According to r2SCAN+rVV10, Rb2KAgO2 [Pnnm] has a calculated Eg^dir of 2.11 eV.
According to HSE06 hybrid DFT, HgYTlS3 [No. 63] has a calculated Eg^dir of 2.60 eV, a calculated Eg^SOC of 2.10 eV and a calculated minimum vertical band gap in the presence of SOC of 2.51 eV.
According to HSE06 hybrid DFT, U2CaBa3O9 [No. 164] has a calculated Eg^dir of 3.83 eV.
According to HSE06 hybrid DFT, C7H14ClNO2 [No. 11] has a calculated Eg^dir of 6.69 eV and a calculated Eg^SOC of 6.69 eV.
According to HSE06 hybrid DFT, ZrSn2F8 [C2/m] has a calculated Eg^dir of 5.11 eV, a calculated Eg^SOC of 5.03 eV and a calculated minimum vertical band gap in the presence of SOC of 5.09 eV.
According to HSE06 hybrid DFT, YDy2Rb3S6 [No. 12] (remark: 4f levels left out) has a calculated Eg^dir of 3.62 eV.
According to HSE06 hybrid DFT, BiNaTeS [No. 160] has a calculated Eg^dir of 2.12 eV, a calculated Eg^SOC of 1.08 eV and a calculated minimum vertical band gap in the presence of SOC of 1.08 eV.
According to HSE06 hybrid DFT, CoCeH6 [No. 166] has a calculated Eg^dir of 2.75 eV.
According to HSE06 hybrid DFT, FeFrSe2 [No. 15] has a calculated Eg^dir of 2.45 eV and a calculated Eg^SOC of 2.15 eV.
At the HSE06 hybrid DFT level, Lu2PoS2 [No. 71] shows a calculated Eg^dir of 2.40 eV, a calculated Eg^SOC of 1.62 eV and a calculated minimum vertical band gap in the presence of SOC of 2.17 eV.
According to HSE06 hybrid DFT, RuZnSr2O6 [No. 12] has a calculated Eg^dir of 1.00 eV.
According to HSE06 hybrid DFT, SnYbI4 [No. 10] has a calculated Eg^dir of 2.42 eV, a calculated Eg^SOC of 1.76 eV and a calculated minimum vertical band gap in the presence of SOC of 1.76 eV.